Compound, Symmetry, System, Functional, Calculated bandgap [eV], measured
K2Li4Ac2BiSb3, "Cm, monoclinic", at the lattice parameters of Rb2Li4Ac2BiSb3, PBEsol, 0.63, -
HfZrSiSe6, "P3m1, trigonal", -, LDA, 0.00, -
Pb7Se5Te2, "R3m, rhombohedral", -, TASK, 1.75, -
Cr4Mo, R-3m, on the lattice of V4Mo, r2SCAN, 0.00, -
cristobalite-type GeO2, "P41212, tetragonal", -, GW (G₀W₀@PBEsol), 6.01, GeO2 (amorphous): optical gap 5.63 eV
AlSBr, P3m1, -, HSE06+D3, 3.65, -
Hf3Pt2PdAl3, "P-62m, hexagonal", -, HSE06, 0.00, -
LaMnGe, "P4/nmm, tetragonal", -1% uniaxial deformation along [001], HSE06, 0.00, -